Simulation summary

Within ωB97M-V//r2SCAN+rVV10, tetrakis(dimethylamido)molybdenum adsorbed on a-Al2O3 (7.2 OH/nm²) (1.11 nm² cell) (remark: not checked against measurements; a lower, reacted state exists; a structure isn't fully relaxed; one patch of a glass that a learned potential made; the slab has a lower form) is found to have a ΔE_ads for the molecularly adsorbed state (negative = stable) of -1.65 eV. Mo(CO)6 adsorbed on β-Si3N4(0001) surface with OH and NH densities of 6.0 and 6.0 nm⁻², respectively (1.50 nm² cell) was studied in optB88-vdW//r2SCAN+rVV10 (remark: not checked against measurements; the slab has a lower form), where its ΔE_ads for the molecularly adsorbed state (negative = stable) equals -0.69 eV. Within r2SCAN+rVV10, (dimethylamino)trimethylsilane adsorbed on bare Ru(10-10) (0.92 nm² cell) (remark: r2SCAN+rVV10's magnetism here may be an artefact) is found to have a ΔE_ads for the molecularly adsorbed state (negative = stable) of -1.87 eV. Within optB88-vdW//r2SCAN+rVV10, MoOCl4 adsorbed on a full inhibitor layer of bis(dimethylamino)dimethylsilane (bound by SiMe2(NMe2)2 → SiC4H12N* + C2H6N*; 1.1 per nm²) on bare TiN(100) (1.78 nm² cell) (remark: not checked against measurements) is found to have a ΔE_ads for the molecularly adsorbed state (negative = stable) of -5.00 eV. Diethyl sulfide adsorbed on bare Cu(111) surface (0.88 nm² cell) was studied in optB88-vdW//r2SCAN+rVV10 (remark: not checked against measurements), where its ΔE_ads for the molecularly adsorbed state (negative = stable) equals -0.98 eV. Within r2SCAN+rVV10, tris(acetylacetonato)iridium adsorbed on a full inhibitor layer of (dimethylamino)trimethylsilane (bound by SiMe3(NMe2) + H* → SiC3H9* + C2H7N; 2.8 per nm²) on a-SiO2 (4.1 OH/nm²) (1.45 nm² cell) (remark: not checked against measurements; crowded by its periodic images; one patch of a glass that a learned potential made; the slab has a lower form) is found to have a ΔE_ads for the molecularly adsorbed state (negative = stable) of -0.85 eV. Tetrakis(dimethylamido)zirconium adsorbed on a full inhibitor layer of (dimethylamino)trimethylsilane (bound by SiMe3(NMe2) + H* → SiC3H9* + C2H7N; 3.0 per nm²) on hydroxylated monoclinic ZrO2(-111), with 4.5 bridging OH per nm² (1.33 nm² cell) was studied in rev-vdW-DF2//r2SCAN+rVV10 (remark: not checked against measurements), where its ΔE_ads for the molecularly adsorbed state (negative = stable) equals -0.63 eV. Tetrakis(dimethylamido)hafnium adsorbed on a full inhibitor layer of butylphosphonic acid (bound by BuPO3H2 + H* → PC4H10O3* + H2; 5.1 per nm²) on Si(100)-2×1:H, with a single H on every dimer atom (1.18 nm² cell) was studied in r2SCAN+rVV10 (remark: not checked against measurements), where its ΔE_ads for the molecularly adsorbed state (negative = stable) equals -0.74 eV. MoCl5 adsorbed on a full inhibitor layer of (dimethylamino)trimethylsilane (bound by SiMe3(NMe2) + H* → SiC3H9* + C2H7N; 2.5 per nm²), less one molecule per cell, on a-Si2N2O with NH2, OH and NH surface densities of 1.7, 3.4 and 3.4 nm⁻² (1.18 nm² cell) was studied in HSE06-D3(BJ)//r2SCAN+rVV10 (remark: not checked against measurements; its electronic state is in doubt; one patch of a glass that a learned potential made; the slab has a lower form), where its ΔE_ads for the molecularly adsorbed state (negative = stable) equals -0.75 eV. Within RPBE//r2SCAN+rVV10, H2 adsorbed on a full inhibitor layer of aniline (bound by aniline → C6H6N* + ½ H2; 2.6 per nm²) on bare Mo(110) surface (1.54 nm² cell) (remark: r2SCAN+rVV10 missed its lab check on layers' densities and losses) is found to have a ΔE_ads for the molecularly adsorbed state (negative = stable) of 0.02 eV. Within rev-vdW-DF2//r2SCAN+rVV10, HfCl4 adsorbed on a full inhibitor layer of aniline (bound by aniline → C6H6N* + ½ H2; 4.3 per nm²), less one molecule per cell, on bare NiAl(110) surface (0.92 nm² cell) (remark: not checked against measurements) is found to have a ΔE_ads for the molecularly adsorbed state (negative = stable) of -0.53 eV. Tetrakis(dimethylamido)hafnium adsorbed on a full inhibitor layer of iodoethane (bound by EtI → C2H4* + I* + ½ H2; 2.7 per nm²) on bare W(110) surface (1.48 nm² cell) was studied in optB88-vdW//r2SCAN+rVV10 (remark: not checked against measurements), where its ΔE_ads for the molecularly adsorbed state (negative = stable) equals -0.95 eV. Within optB88-vdW//r2SCAN+rVV10, tetrakis(dimethylamido)hafnium adsorbed on a full inhibitor layer of butanethiol (bound by BuSH → C4H9S* + ½ H2; 6.1 per nm²), less one molecule per cell, on bare Co(0001) surface (1.47 nm² cell) (remark: not checked against measurements) is found to have a ΔE_ads for the molecularly adsorbed state (negative = stable) of -0.80 eV. Within rev-vdW-DF2//r2SCAN+rVV10, aniline adsorbed on bare Rh(111) surface (0.99 nm² cell) (remark: this method missed its lab check on desorption; its electronic state is in doubt; r2SCAN+rVV10's magnetism here may be an artefact) is found to have a ΔE_ads for the molecularly adsorbed state (negative = stable) of -2.84 eV. Within rev-vdW-DF2//r2SCAN+rVV10, Mo(CO)6 adsorbed on amorphous MoO3 with an OH density of 4.1 nm⁻², as a model of native Mo oxide (1.46 nm² cell) (remark: not checked against measurements; one patch of a glass that a learned potential made) is found to have a ΔE_ads for the molecularly adsorbed state (negative = stable) of -0.61 eV. RuO4 adsorbed on OH-functionalized 4H-SiC(0001) with one group on each top-layer Si atom (0.98 nm² cell) was studied in HSE06-D3(BJ)//r2SCAN+rVV10 (remark: not checked against measurements; an electron probably moves on adsorption; on the hexagonally stacked one of this polytype's two terraces), where its ΔE_ads for the molecularly adsorbed state (negative = stable) equals -0.40 eV.